Simulation summary

When a (110) film of AlSb (about 9 Å thick) is calculated with DFT (r2SCAN), the calculated smallest direct gap is 1.484 eV.